{"compound": "HfO2 (amorphous) on WS2 (monolayer)", "system": "O atom (bonded to 2 Hf at 1.97 to 1.98 Å with an angle of 133°; 2.2 Å into the amorphous HfO2 from the interface) in a stack", "method": "r²SCAN ΔSCF on HSE06+D3(BJ) geometries", "remark": "atoms' shifts narrowly missed their lab check; one small model of the interface", "O 1s core-level shift with respect to the mean binding energy in the a-HfO2 interior [eV]": -0.86}
{"compound": "CH4 adsorbed on Ru(10-15)", "method": "rev-vdW-DF2", "remark": "this method missed its lab check on binding energies", "Gibbs adsorption energy within the harmonic approximation at 200 °C and 10 Pa [eV]": 0.61, "Gibbs adsorption energy within the harmonic approximation at 300 °C and 10 Pa [eV]": 0.80, "Gibbs adsorption energy within the harmonic approximation at 400 °C and 10 Pa [eV]": 0.98}
{"compound": "isolated slab with 12 metal-atom layers built from bulk P21/c HfO2 in the (100) orientation", "system": "no adsorbates", "method": "r²SCAN+rVV10", "remark": "not checked against measurements; the k-mesh can miss a band edge", "bulk-referenced electron affinity (average of the two surfaces) [eV]": 3.36}
{"compound": "gaseous ZnCp", "system": "name: (cyclopentadienyl)zinc", "method": "B2GP-PLYP-D3(BJ)//ωB97X-D3(BJ)", "remark": "not checked against measurements", "IE_v [eV]": 7.87, "adiabatic IP [eV]": 7.54, "vertical electron affinity (VEA) [eV]": 1.19, "adiabatic electron affinity E_ea [eV]": 1.87, "vertical photodetachment energy of the anion [eV]": 2.68}